Computed values

rhombohedral CrN₅Nb₂Ti₂ (R3m) / DFT (PBEsol) / total magnetic moment per atom 0.21 μ_B/atom
tetragonal Ir₂Mg₂MnPdTi₂ (P4̄m2) / DFT (PBEsol) / total magnetic moment per atom 0.12 μ_B/atom